bare Ru(0001), reaction Ru(tmm)(CO)3 → C7H5O3Ru* + H* (by C-H scission; Ru(tmm)(CO)3 = tricarbonyl(trimethylenemethane)ruthenium) at a full inhibitor layer of FC6H4NH2 (bound by FC6H4NH2 → C6H5NF* + ½ H2; 2.5 per nm²), less one molecule per cell,, 1.57 nm² cell | r2SCAN+rVV10 | transition-state Bader charge of the reacting Ru atom: 0.10 e | transition-state Bader charge of the reacting C atom: -0.33 e | transition-state Bader charge of the reacting H atom: -0.03 e
clean TiN(100) surface, reaction Ru(tmm)(CO)3 → Ru(tmm)(CO)2* + CO* (Ru(tmm)(CO)3 = tricarbonyl(trimethylenemethane)ruthenium) at a full inhibitor layer of diethyl disulfide (bound by Et2S2 → 2 C2H5S*; 2.8 per nm²), A = 1.78 nm² per cell | optB88-vdW//r2SCAN+rVV10 (remark: not checked against measurements) | saddle-point energy relative to the isolated reactants: 1.77 eV | ΔETS, inhibited minus uninhibited surface, each at its best site: 2.34 eV | reaction energy with the products still adsorbed, referenced to the separated reactants: 0.62 eV